## Fe$_{2}$TiO$_{5}$ (iron(III) titanate) in Cmcm, orthorhombic
r2SCAN+U results
remark: not an altermagnet
spin polarisation of a current along its best direction: 0.00 %
largest altermagnetic splitting: 0.00 eV
mean altermagnetic splitting: 0.000 eV

## Sr$_{4}$NiRe$_{2}$O$_{12}$ in R$\bar{3}$m, rhombohedral
r2SCAN results
remark: not an altermagnet
spin polarisation of a current along its best direction: 0.00 %
largest altermagnetic splitting: 0.00 eV
mean altermagnetic splitting: 0.000 eV

## quadruple perovskite YCu$_{3}$Mn$_{4}$O$_{12}$
r2SCAN+U results
remark: not an altermagnet
spin polarisation of a current along its best direction: 0.00 %
largest altermagnetic splitting: 0.00 eV
mean altermagnetic splitting: 0.000 eV

## MnFe$_{2}$ in Cmcm, orthorhombic
r2SCAN results
remark: not an altermagnet
spin polarisation of a current along its best direction: 0.00 %
largest altermagnetic splitting: 0.00 eV
mean altermagnetic splitting: 0.000 eV

## Pb4BiFeTi4O15 in Cmm2, No. 35
r2SCAN+U results
remark: not an altermagnet
spin polarisation of a current along its best direction: 0.00 %
largest altermagnetic splitting: 0.00 eV
mean altermagnetic splitting: 0.000 eV

## Fe$_{2}$Ga$_{3}$ in P$\bar{3}$m1, trigonal
r2SCAN results
remark: not an altermagnet
spin polarisation of a current along its best direction: 0.00 %
largest altermagnetic splitting: 0.00 eV
mean altermagnetic splitting: 0.000 eV

## GdNi$_{3}$ in R$\bar{3}$m, rhombohedral
r2SCAN results
remark: not an altermagnet
spin polarisation of a current along its best direction: 0.00 %
largest altermagnetic splitting: 0.00 eV
mean altermagnetic splitting: 0.000 eV

## TlBa$_{2}$CuHgO$_{5}$ in I4mm, tetragonal
r2SCAN results
remark: not an altermagnet
spin polarisation of a current along its best direction: 0.00 %
largest altermagnetic splitting: 0.00 eV
mean altermagnetic splitting: 0.000 eV

## Cu$_{5}$Cr$_{2}$O$_{10}$ in P$\bar{1}$, triclinic
r2SCAN+U results
remark: not an altermagnet
spin polarisation of a current along its best direction: 0.00 %
largest altermagnetic splitting: 0.00 eV
mean altermagnetic splitting: 0.000 eV

## Co3N in P6322
r2SCAN results
remark: not an altermagnet
spin polarisation of a current along its best direction: 0.00 %
largest altermagnetic splitting: 0.00 eV
mean altermagnetic splitting: 0.000 eV

## ThCu$_{5}$Hg in Pnma, orthorhombic
r2SCAN results
remark: not an altermagnet
spin polarisation of a current along its best direction: 0.00 %
largest altermagnetic splitting: 0.00 eV
mean altermagnetic splitting: 0.000 eV

## Fe2AlGe in Fm-3m
r2SCAN results
remark: not an altermagnet
spin polarisation of a current along its best direction: 0.00 %
largest altermagnetic splitting: 0.00 eV
mean altermagnetic splitting: 0.000 eV

## SnVO$_{2}$ in R$\bar{3}$m, rhombohedral
r2SCAN results
remark: not an altermagnet
spin polarisation of a current along its best direction: 0.00 %
largest altermagnetic splitting: 0.00 eV
mean altermagnetic splitting: 0.000 eV

## α-manganese(II) molybdate in C2/m, monoclinic
r2SCAN+U results
remark: not an altermagnet
spin polarisation of a current along its best direction: 0.00 %
largest altermagnetic splitting: 0.00 eV
mean altermagnetic splitting: 0.000 eV

## Ba4Nd4Cu4MnTi3O22 in P4mm
r2SCAN+U results
remark: not an altermagnet
spin polarisation of a current along its best direction: 0.00 %
largest altermagnetic splitting: 0.00 eV
mean altermagnetic splitting: 0.000 eV

## Sc$_{4}$Fe$_{3}$Ga$_{16}$ in P4/mmm, tetragonal
r2SCAN results
remark: not an altermagnet
spin polarisation of a current along its best direction: 0.00 %
largest altermagnetic splitting: 0.00 eV
mean altermagnetic splitting: 0.000 eV

## Ni$_{2}$V$_{4}$O$_{9}$ in Cc, monoclinic
r2SCAN+U results
remark: not an altermagnet
spin polarisation of a current along its best direction: 0.00 %
largest altermagnetic splitting: 0.00 eV
mean altermagnetic splitting: 0.000 eV

## Fe$_{4}$Ni$_{15}$Si in P4/mmm, tetragonal
r2SCAN results
remark: not an altermagnet
spin polarisation of a current along its best direction: 0.00 %
largest altermagnetic splitting: 0.00 eV
mean altermagnetic splitting: 0.000 eV

## Ni$_{3}$(PO$_{4}$)(P$_{2}$O$_{7}$) in P2$_{1}$/c, monoclinic
r2SCAN+U results
remark: not an altermagnet
spin polarisation of a current along its best direction: 0.00 %
largest altermagnetic splitting: 0.00 eV
mean altermagnetic splitting: 0.000 eV

## hexagonal gadolinium indate
r2SCAN results
remark: not an altermagnet
spin polarisation of a current along its best direction: 0.00 %
largest altermagnetic splitting: 0.00 eV
mean altermagnetic splitting: 0.000 eV

## C15b HfNi$_{5}$
r2SCAN results
remark: not an altermagnet
spin polarisation of a current along its best direction: 0.00 %
largest altermagnetic splitting: 0.00 eV
mean altermagnetic splitting: 0.000 eV

## Co$_{8}$N in Fm$\bar{3}$m, cubic
r2SCAN results
remark: not an altermagnet
spin polarisation of a current along its best direction: 0.00 %
largest altermagnetic splitting: 0.00 eV
mean altermagnetic splitting: 0.000 eV

## L12 Fe$_{3}$Ge
r2SCAN results
remark: not an altermagnet
spin polarisation of a current along its best direction: 0.00 %
largest altermagnetic splitting: 0.00 eV
mean altermagnetic splitting: 0.000 eV

## HgCu<sub>4</sub>Sm in No. 216
r2SCAN results
remark: not an altermagnet
spin polarisation of a current along its best direction: 0.00 %
largest altermagnetic splitting: 0.00 eV
mean altermagnetic splitting: 0.000 eV

## pyrochlore Lu$_{2}$Mn$_{2}$O$_{7}$
r2SCAN results
remark: not an altermagnet
spin polarisation of a current along its best direction: 0.00 %
largest altermagnetic splitting: 0.00 eV
mean altermagnetic splitting: 0.000 eV

## Cu3MgV4O14 in P1
r2SCAN+U results
remark: not an altermagnet
spin polarisation of a current along its best direction: 0.00 %
largest altermagnetic splitting: 0.00 eV
mean altermagnetic splitting: 0.000 eV

## CuAl2-type iron digermanide
r2SCAN results
remark: not an altermagnet
spin polarisation of a current along its best direction: 0.00 %
largest altermagnetic splitting: 0.00 eV
mean altermagnetic splitting: 0.000 eV

## Ni$_{2}$O(SO$_{4}$) in C2/m, monoclinic
r2SCAN+U results
remark: not an altermagnet
spin polarisation of a current along its best direction: 0.00 %
largest altermagnetic splitting: 0.00 eV
mean altermagnetic splitting: 0.000 eV

## Cu$_{3}$ZnV$_{4}$O$_{14}$ in P1, triclinic
r2SCAN+U results
remark: not an altermagnet
spin polarisation of a current along its best direction: 0.00 %
largest altermagnetic splitting: 0.00 eV
mean altermagnetic splitting: 0.000 eV